r2SCAN run on amorphous 10:1:1 indium-gallium-zinc oxide, In atom (with a share of the trapped electrons; neighbours O at 2.06, 2.21, 2.22, 2.24 and 2.29 Å; nearest metal In at 3.03 Å; 2.75 Å from the defect) at interstitial H (charge -1; as a hydroxyl; nearest metals Zn at 2.5 Å, In at 2.6 Å, In at 2.8 Å, In at 2.9 Å and In at 3.3 Å) (remark: not checked against measurements; a learned potential made the glass; it may ionize in a larger cell; metals trap two of the electrons, and in HSE06 such forms are almost never as stable as charge +1; without the cell's charged background, about 0.2 eV higher per unit of positive charge; with the core hole its sign may differ) finished: In 1s binding energy shift in the initial-state approximation, relative to the In mean in the pristine film = 0.04 eV, initial-state ΔBE(In 1s) vs. the same atom without the defect = 0.91 eV